Calculated properties

Formula; Space group; Case; Functional; Remark; Result
TiCo5; Cmmm, No. 65; -; BEEF-vdW; doubtful; "DOS near EF (about ±0.2 eV) 0.953 states/eV per atom; spin polarisation of the electronic states near the Fermi level -52.05 %; largest atomic spin magnetic moment 1.445 μB"
IrAu2Zn5; C2/m, No. 12; neutral Zn-on-Au antisite (Zn_Au), 32-atom supercell, elemental reference states; DFT (PBEsol); -; energy of formation 0.2 eV
Sc8PdCu2; C2/m; -; DFT (r2SCAN); -; DOS near EF (about ±0.4 eV) 0.852 states/eV per atom
Al2B4PAs5; Cm, No. 8; Si incorporated on the As sublattice (Si_As) (site 3 of 5), 1-in-15 replacement; hybrid DFT (HSE06); -; "calculated maximum gap around the Fermi energy 0.897 eV; calculated E_LUMO − E_HOMO 0.000 eV"
Cd8S2Se5Te; Cm, No. 8; -; DFT-LDA; -; calculated E_LUMO − E_HOMO 0.162 eV
Fr2AgSbCl6; Fm-3m; -; TM; -; "calculated maximum gap around the Fermi energy 1.473 eV; calculated E_LUMO − E_HOMO 1.473 eV"
Rb2RuCl5Br; I4mm, No. 107; -; DFT (PBEsol); -; formation energy -1.3 eV per atom
NaMgIrH6; F-43m, No. 216; Ca incorporated on the Mg sublattice (Ca_Mg), 1-in-4 replacement; DFT (r2SCAN); -; "a-axis length 6.904 Å; average nearest-neighbor distance at the 12-coordinate dopant site 2.516 Å; volumetric strain based on volume per atom 4.298 %"